Calculated properties

| Crystal | Theory | Remark | Rate per path of exchange with a surface atom (250 °C) [s⁻¹] | Rate per path of exchange with a surface atom (400 °C) [s⁻¹] |
|---|---|---|---|---|
| Nb/Cu(110) (single adatom) | transition-state theory on PBEsol with r²SCAN+rVV10's prefactor | the same calculation in r2SCAN+rVV10 missed its lab check on barriers; the adatom is metastable, as it's lower once it enters or rearranges the surface; functionals disagree on its spin; the prefactor is assumed, and may be tenfold off; only a scale, as the barrier is under 3 kT | 1.1e+11 | 2.1e+11 |